Crystal & Space group & Case & Method & Remark & Result \\
\hline
clean (110) surface of tungsten & - & F atom (bonded to N; one of 3 alike) of intact adsorbed NF3, adsorbate coverage of 0.88 per nm² & r2SCAN+rVV10 & at best metastable, as a reacted form is lower & d_F-N 1.39 Å; height relative to the topmost heavy atom of the surface before adsorption 3.0 Å \\
amorphous indium gallium oxide with an atomic In:Ga ratio of 3:1 & - & Ga atom (bonded to 4 O; 3.34 Å from the defect) at an O vacancy (charge +2; the missing O was bonded to 3 In and 1 Ga; nearest metals In at 2.1 Å, Ga at 2.4 Å, In at 2.5 Å, In at 2.7 Å and Ga at 3.3 Å) & LAK on r2SCAN geometries & such values missed their lab check; a learned potential made the glass & NQCC C_Q for Ga-71 10.4 MHz \\
aqueous scission of the molybdenum–oxygen bond in MoO2(OH)-OMoO2OH (a molecular model for MoO3) by HF in the presence of H3O⁺ & - & 3 extra explicit H2O, [etchant] = 1 M (pre-associated), not the lowest path found, metal first coordinates the incoming group & ωB97M-V/C-PCM//B3LYP-D4 & this method missed its lab check; the metal has fewer neighbors than in many solids, so may react far more easily than its film; the metal may hold too few waters; ωB97M-V's barriers on metals are below measured ones; forms with a further bridge, which can be much lower, were left out & ΔG‡ at 25 °C (maximum rise in G from the reactants or any prior minimum) 42.3 kJ mol⁻¹ \\
monoclinic hafnium(IV) oxide & P21/c, No. 14 & nearest-neighbor V_{O}–W_{Hf} pair, charge +1, spin 1/2, on the O site with 4 Hf at a mean 2.20 Å, about C1 symmetry, nucleus: Hf with 7 O at 2.03 to 2.25 Å, 3.34 Å from the atom with the most spin & DD-PBE0 on HSE06 geometries & - & Voronoi spin population of the atom 0.001 electrons \\
(100) face of bare copper & - & ordered monolayer of the thiol C6HF5S (R-SH → RS* + ½ H2, R = pentafluorophenyl), molecular coverage 2.63 nm⁻², 1 per periodic cell & rev-vdW-DF2 & without the metal adatoms that real thiolates bind & mean molecule–substrate bond count 4 per molecule; mean bond length between adsorbate S and surface Cu 2.33 Å \\
gaseous GaCl(OH2) & - & name: aquachlorogallium & binary-encounter-Bethe (BEB) theory on G0W0 levels//ωB97X-D3(BJ) & not checked against measurements & ionization rate constant K_iz for Maxwellian electrons at T_e = 2 eV 3.7e-16 m³/s; ionization rate constant K_iz for Maxwellian electrons at T_e = 3 eV 2.7e-15 m³/s; ionization rate constant K_iz for Maxwellian electrons at T_e = 5 eV 1.6e-14 m³/s; ionization rate constant K_iz for Maxwellian electrons at T_e = 10 eV 7.4e-14 m³/s \\
single extra Mg atom in B- and P-containing silicate glass (BPSG) with 3 B and 2 P per 14 Si & - & in charge state +2, E_F = (E_VBM + E_CBM)/2, averaged over the most favourable site per cell & PBEsol on r2SCAN geometries & not checked against measurements; the glass is a bond-switching model & E_sol (ref. bulk Mg) -1.07 eV; solution energy relative to a free Mg atom -2.78 eV \\
EtSH adsorbed on bare β-Si3N4(10-10) & - & molecular adsorbate, areal density 0.76 nm⁻² & r2SCAN+rVV10 & - & d_min(S_ads-Si_surf) 2.29 Å; largest Δd(S-C) on adsorption 0.035 Å \\
clean Mo(110) surface after addition of 4.8 N/nm² & - & recoil ejection of Mo from the surface, Mo pushed directly away from the surface along its normal, 10 Mo-Mo and 2 Mo-N bonds holding it, 0.94 Å beneath the uppermost atom, 0.84 nm² cell at 0 K & r2SCAN & this method missed its lab check on differences between elements' cohesive energies & rigid dissociation energy for loss of neutral Mo (no atoms relaxed) 8.57 eV \\
the gas-phase protolysis Ti(N(CH3)2)4 + HI → Ti(N(CH3)2)3I + HN(CH3)2 & - & - & ωB97X-D3(BJ) & - & r(Ti–N) of the reacting bond in the first reactant 1.90 Å; Mayer bond order of the reacting Ti-N bond in the first reactant 0.96; net charge on the Ti atom in reactant 1 by Hirshfeld partitioning 0.51 e; reacting H-I bond distance in reactant 2 1.61 Å; BO_Mayer(H–I) of the reacting bond in reactant 2 0.99 \\
amorphous form of Ga2O3 & - & O atom (bonded to 4 Ga; 3.01 Å from the defect) at interstitial H (charge +1; as a hydroxyl; nearest metals Ga at 2.5 Å, Ga at 2.5 Å, Ga at 2.6 Å, Ga at 2.8 Å and Ga at 2.8 Å) & r2SCAN & such values missed their lab check; a learned potential made the glass; the sign means little, as η is near 1 & oxygen-17 quadrupolar coupling C_Q 2.35 MHz; quadrupolar asymmetry 0.94 \\
bond-breaking step CH3OH* → CH2OH* + hydrogen adatom on ruthenium (0001) with a preadsorbed CH2CHCH2 density of 2.9 nm⁻² & - & cell cross-section 1.02 nm^2 & optB88-vdW//rev-vdW-DF2 & the same calculation in rev-vdW-DF2 missed its lab check on clean surfaces' barriers; it binds differently on the clean surface & coverage-induced shift of the transition-state energy from its clean-surface value, both relative to the gas phase 0.33 eV \\
ceric oxide & Fm-3m, No. 225 & fluorite lattice, pulled along [100], free to deform laterally and in shear & PBEsol & - & σ_true at 1% tensile strain 3.03 GPa; σ_true at 2.5% tensile strain 7.44 GPa; σ_true at 5% tensile strain 14.6 GPa \\
cadmium(II) telluride & - & W_{Cd} & DD-RSH-CAM & - & PL band width W(300 K) for electron capture by the +2 state 0.31 eV \\
Ti(OiPr)4 adsorbed on bare MgO(100) & - & coverage 0.57 per nm², intact & r2SCAN+rVV10 & - & d_min(O_ads-Mg_surf) 2.19 Å; d_min(Ti_ads-O_surf) 1.83 Å; largest Δd(Ti-O) on adsorption 0.126 Å; largest Δd(C-O) on adsorption 0.014 Å \\
HfZrO4 & Pc & Al on Zr's site next to N on O's site, polar orthorhombic phase, Hf and Zr in alternate (001) planes, charge +1, spin 1/2, on the O site with 1 Hf and 2 Zr at a mean 2.11 Å, about C1 symmetry, nucleus: O with 2 Hf at 2.03 to 2.13 Å and 1 Zr at 2.11 Å, 2.61 Å from the atom with the most spin & HSE06 & - & atomic p spin population ρ_p (PAW sphere) 0.023 electrons \\